DFT results

Crystal; Symmetry; Case; Theory; Result
orthorhombic NaCoNp₂S₄; Cmcm, orthorhombic; -; r2SCAN; mean energy of the filled sulfur 3p states measured from the valence band edge -4.05 eV
CsSBr2; C2; -; r2SCAN+rVV10; "distance between nearest sulfur atoms 1.94 Å; d_NN(S–Br) 2.31 Å; distance between nearest bromine atoms 3.18 Å; d_NN(Cs–Br) 3.54 Å"
orthorhombic Sr₃Pd₃Zn₈; Immm, orthorhombic; -; r2SCAN; "average Bader charge of Sr 1.35 e; average Bader charge of Pd -0.82 e; average Bader charge of Zn -0.20 e"
orthorhombic La₂Ti₃VO₁₀; C222, orthorhombic; -; r2SCAN+U; net spin moment 0.2 μB/atom
tetragonal Cs₄VTe₄; P4₂/nmc, tetragonal; -; r2SCAN+rVV10; "electric field gradient V_zz at Cs 3.60 ×10²¹ V/m²; electric field gradient asymmetry η at the cesium nucleus 0.05; Cs quadrupolar coupling magnitude 0.298 MHz; highest ν_NQR(Cs) 0.064 MHz; electric field gradient V_zz at V -5.54 ×10²¹ V/m²; electric field gradient asymmetry η at the vanadium nucleus 0.00"
monoclinic Pt₄Au₂Si₇; C2/m, monoclinic; -; r2SCAN; "interband ε_2 at 3 eV 15; interband ε_2 at 5 eV 8.1"
monoclinic IrPd₃B₂; C2/m, monoclinic; Ir-193 Moessbauer spectrometry; r2SCAN; Ir isomer shift relative to Ir metal 0.27 mm/s
cubic RbNa₂Si₁₇; Fd3̄m, cubic; -; r2SCAN; "interband ε_2 at 0.5 eV 51; interband ε_2 at 0.75 eV 19; interband ε_2 at 1 eV 7.6; interband ε_2 at 1.25 eV 3.2; interband ε_2 at 1.5 eV 2.3; interband ε_2 at 2 eV 1.2"